Computed values

Calculations on Mg₃Mn₃Se₂Te₄ (P3m1, #156) with vdW-DF yield a largest spin moment on one atom of 4.707 μB.